Calculated properties

Within r2SCAN, Mg<sub>14</sub>Ti<sub>7</sub>O<sub>12</sub>N<sub>9</sub> (P-3m1) is found to have a contrast of the reflectance between polarisations at 555 nm of 6 points.
Se<sub>3</sub>S (P3<sub>1</sub>21) (temperature: 600, bands: hse06, carriers: holes, doping: 19) was studied in AMSET without the carriers' screening of phonons (r²SCAN's bands fitted to HSE06's, with spin-orbit coupling), where its rate at which polar phonons scatter holes in the pure crystal at 600 K equals 44.1 per ps and its Seebeck coefficient with 10¹⁹ holes per cm³ at 600 K by AMSET equals 476 μV/K.
Within r²SCAN, from the elastic constants, Mn<sub>3</sub>GeO<sub>8</sub> (Cmmm) is found to have a longitudinal sound speed of a polycrystal of 8.86 km/s, a shear sound speed of a polycrystal of 4.90 km/s and a Debye temperature from the elastic constants of 759 K.
OsAs2P2 (P21/c) was studied in r2SCAN, where its bulk modulus equals 155 GPa.
orthorhombic RbCdAsTe3 (Pmn2_1, #31) was studied in r2SCAN, where its bulk modulus equals 13 GPa.
AgPd<sub>2</sub>Al<sub>5</sub>O<sub>8</sub>(OH)<sub>2</sub> (P2/m) was studied in r2SCAN (remark: the magnetic order is undecided), where its largest atomic moment equals 0.12 μB, its magnetisation equals 0.02 T, its size of the spin polarisation at Fermi level equals 6 % and its lead of parallel spins over the best other order equals 3 meV per magnetic atom.
K<sub>5</sub>Sr<sub>2</sub>O<sub>2</sub> (Cmcm) was studied in r2SCAN, where its formation energy equals -1.27 eV per atom.
Within r²SCAN+U, Ca<sub>2</sub>VO<sub>4</sub> (Pbam) (remark: the magnetic order is undecided) is found to have a largest atomic moment of 0.80 μB, a magnetisation of 0.14 T and a lead of parallel spins over the best other order of 0.0 meV per magnetic atom.